NiH2O2, two-dimensional (2D) nanosheet | HSE06 | ionization energy: 3.94 eV
ordered Ta0.5Nb0.5Co2 (space group P-6m2, hexagonal), +1.2% (0001) biaxial strain | PBEsol (remark: doubtful) | largest spin moment on one atom: 1.004 μB | mean in-plane stress, positive in tension: 5.110 GPa